Calculated properties

HSE06 run on tetragonal Cu3Sc3SiSe8 in P-4, #81, biaxially strained by -3.6% in the (001) plane finished: lowest optical phonon at the zone centre (negative if imaginary) = 34.57 cm⁻¹
HSE06 run on Fe2GaB2 in Cmmm finished: formation energy = 0.01 eV per atom
HSE06 run on cubic CaYCuAl in F-43m, #216, lattice parameters set to CaYCuGa values (remark: without LO-TO splitting) finished: highest zone-center phonon frequency = 253 cm⁻¹
MACE-MPA-0 (machine-learned potential) run on trigonal LiLuAg2P2 in P-3m1, #164 (remark: without LO-TO splitting) finished: highest zone-center phonon frequency = 330 cm⁻¹
HSE06+D3(BJ) run on YCl in C2/m finished: calculated band gap = 0.00 eV
HSE12 run on orthorhombic Ba6Sr2MgCa3 in Imm2, #44 finished: calculated band gap = 0.00 eV
SevenNet-0 (machine-learned potential) run on TaMnIrTl in F-43m finished: volume = 16.7 Å³ per atom
EAM (force field) run on orthorhombic Fe2Pd4CuPt in Cmmm, #65 finished: volume = 13.6 Å³ per atom
r²SCAN run on CsK2Rb2F5 in C2/m finished: lattice constant a = 13.17 Å, lattice constant b = 3.935 Å, lattice constant c = 9.677 Å, density = 3.625 g/cm³, mean distance to the nearest neighbour = 2.719 Å, β of the conventional cell = 119.4 °
r²SCAN run on tetragonal TaNbAl in I4mm, #107 finished: formation energy = -0.17 eV per atom
LAK run on triclinic BaCu2GeS3Se in P1, #1 (remark: doubtful: it includes the strain energy of another functional's geometry) finished: formation energy = -0.94 eV per atom
HSE06 run on orthorhombic Ti5Pd in Cmmm, #65, uniaxial strain ∥ [100]: +1% finished: density of states within about 0.2 eV of the Fermi level = 0.839 states/eV per atom, energy relative to the unstrained cell = 0.495 meV/atom, uniaxial stress, positive in tension = 1.198 GPa
PBEsol run on tetragonal BaCdIn3 in I4mm, #107 (remark: without LO-TO splitting) finished: highest zone-center phonon frequency = 158 cm⁻¹
optB88-vdW run on hexagonal Ti6HfAl in P-6m2, #187 finished: volume = 17.5 Å³ per atom
SevenNet-0 (machine-learned potential) run on triclinic Ta2NbRu3Ni3Cu3 in P-1, #2 (remark: doubtful: it relaxed to a cell whose proportions differ from the given one's by over 8%) finished: formation energy = -0.08 eV per atom
HSE06 run on 3R-copper aluminum oxide, uniaxial strain ∥ [0001]: -2% finished: calculated band gap = 3.70 eV